Calculated properties

Crystal, Space group, Case, Method, Surface formation energy [J m⁻²]
Ca2CuNi2, Cmce, "(021) surface, without spin polarization", r2SCAN+rVV10, 1.13